monoclinic AuYGeTe$_{3}$ [P2$_{1}$/m] by r2SCAN+rVV10 → hole effective mass along the b axis 0.21 m_0, hole effective mass along a direction 12° from [10$\bar{1}$] 0.54 m_0, hole effective mass at 21° from the a* axis 1.7 m_0
monoclinic Sn$_{4}$Co$_{2}$La$_{3}$ [C2/m] by r²SCAN → shear modulus 37.0 GPa, tensile modulus 93.7 GPa, Poisson's ratio σ 0.27, mass per unit volume 7.20 g cm⁻³, K 65.7 GPa, universal elastic anisotropy (A$_{U}$) 0.96
monoclinic Ba$_{2}$CaH$_{6}$P$_{4}$O$_{16}$ [P2$_{1}$/c] by r²SCAN → energy above the hull (EAH) 0.0 meV atom⁻¹, cohesive energy 5.07 eV/atom, mass per unit volume 3.41 g cm⁻³
trigonal NbTaCaO$_{6}$ [P$\bar{3}$1c] by r2SCAN shifted to the HSE06 gap → zero-frequency electronic refractive index 2.03, high-frequency dielectric constant 4.12, refractive index at 589 nm 2.08, zero-frequency electronic birefringence Δn(0) 0.155, Δn at 589 nm 0.169, Abbe value 31
monoclinic Zn$_{2}$Y$_{6}$S [P2$_{1}$/c] by r²SCAN → absolute value of the nuclear quadrupole coupling constant of sulfur 1.59 MHz, highest S NQR frequency 0.844 MHz
rhombohedral PaOBr [R$\bar{3}$m] by r2SCAN+rVV10 → computed smallest valence-to-conduction band separation at the same k-point 0.31 eV, computed energy gap including spin-orbit interaction 0.23 eV
CsPuRuO6 [P-1] by HSE → computed smallest valence-to-conduction band separation at the same k-point 1.76 eV
LiLa3B2O8 [P-3m1] by r2SCAN + SOC → spin-orbit-induced spin splitting in the valence band 0.00 meV, k-linear spin-splitting coefficient of the valence band 0.00 eV Å, conduction-electron spin splitting 0.00 meV, spin-splitting coefficient α$_{CB}$ 0.00 eV Å
Ni2GaSbO6 [R3] by r2SCAN+U → effective mass of electrons 0.33 m_0
tetragonal CuPt$_{3}$Fe$_{2}$ [P4/mmm] by r²SCAN → bare Drude plasma energy 6.65 eV, smallest principal Drude plasma energy ħω_p 5.88 eV, plasmonic FOM (−Re ε/Im ε) at 633 nm 0.15, solar absorptance of an opaque sample 35 %, visible light transmission (VLT) through a 10 nm film 17 %, hyperbolic spectral bandwidth Δ(ħω) 0.00 eV
ZrTi2Ni3PdAs4 [Pm] by r²SCAN → compression modulus 144 GPa
monoclinic Yb$_{3}$Li$_{4}$Ge$_{2}$N$_{6}$ [C2/m] by r²SCAN → real part of the dielectric function at 633 nm 3.7, imaginary part of the dielectric function at 633 nm 2.6
orthorhombic NpNa$_{2}$TeO$_{7}$ [Ama2] by r2SCAN shifted to the HSE06 gap → absorption threshold for vertical transitions at α = 1 μm⁻¹ 3.59 eV, computed absorption threshold measured from the band-gap energy 0.11 eV, absorption threshold for vertical transitions at α = 10 μm⁻¹ 4.29 eV, linear absorption coefficient (direct transitions, 589 nm) 0.00 per μm, photovoltaic efficiency limit of a 0.5 μm film from direct optical transitions 0.8 %
orthorhombic Hf$_{2}$Ba$_{3}$S$_{7}$ [Cmmm] by r2SCAN+rVV10 → V$_{zz}$(Hf) 9.43 ×10²¹ V/m², η of the EFG at Hf 0.04, absolute value of the nuclear quadrupole coupling constant of hafnium 768 MHz, highest Hf NQR frequency 165 MHz
orthorhombic BaAgRb$_{2}$Cl$_{5}$ [Cmc2$_{1}$] by r2SCAN+rVV10 shifted to the HSE06 gap → absorption threshold for vertical transitions at α = 1 μm⁻¹ 4.62 eV, computed absorption threshold measured from the band-gap energy 0.05 eV, absorption threshold for vertical transitions at α = 10 μm⁻¹ 6.63 eV, linear absorption coefficient (direct transitions, 589 nm) 0.00 per μm, photovoltaic efficiency limit of a 0.5 μm film from direct optical transitions 0.0 %
RbTi3NbO9 [Pmn21] by HSE → computed E$_{gap}$ 4.09 eV
monoclinic WIn$_{2}$O$_{6}$ [P2/c] by r²SCAN → electron occupation of the 2p subshell per oxygen atom 4.9, DOS-weighted average of E − E$_{VBM}$ over occupied O 2p states -2.50 eV
tetragonal Sn$_{6}$InLa [P4/mmm] by r²SCAN → V$_{zz}$(La) 2.68 ×10²¹ V/m², η of the EFG at La 0.00, absolute value of the nuclear quadrupole coupling constant of lanthanum 13.4 MHz, highest La NQR frequency 2.86 MHz, V$_{zz}$(In) -2.50 ×10²¹ V/m², η of the EFG at In 0.00
monoclinic WSr$_{2}$N$_{3}$ [C2/c] by r²SCAN → Sr 4d partial density of states at the Fermi level per eV per Sr atom 0.16, W 5d partial density of states at the Fermi level per eV per W atom 0.53, N 2p partial density of states at the Fermi level per eV per N atom 0.15
triclinic InHg$_{4}$Br [P$\bar{1}$] by r²SCAN → plasma frequency 1.48 eV, Fermi-surface rms average of v$_{F}$ 4.66 ×10⁵ m/s, ρλ 120 ×10⁻¹⁶ Ω m², minimum plasma energy ħω_p 1.13 eV, Drude plasma energy (maximum over directions) 1.95 eV, ρλ along the most favorable axis 71.1 ×10⁻¹⁶ Ω m²
trigonal Mn$_{2}$CuCsCl$_{8}$ [P$\bar{3}$] by r2SCAN+U+rVV10 → electron occupation of the 3p subshell per chlorine atom 5.6, DOS-weighted average of E − E$_{VBM}$ over occupied Cl 3p states -2.14 eV
cubic Cr$_{4}$GaNiSe$_{8}$ [F$\bar{4}$3m] by HSE → computed E$_{gap}$ 0.84 eV
Ba3FeGe5O14 [C2] by HSE → largest magnitude of the magnetisation integrated over one Fe-centred atomic sphere 3.51 μ_B
rhombohedral La$_{8}$AsP$_{3}$Se$_{4}$ [R$\bar{3}$m] by r2SCAN+rVV10 → imaginary part of the interband dielectric function at 0.5 eV 7.7, imaginary part of the interband dielectric function at 0.75 eV 3.4, imaginary part of the interband dielectric function at 1 eV 1.4, imaginary part of the interband dielectric function at 1.25 eV 0.67, imaginary part of the interband dielectric function at 1.5 eV 0.43, imaginary part of the interband dielectric function at 2 eV 0.83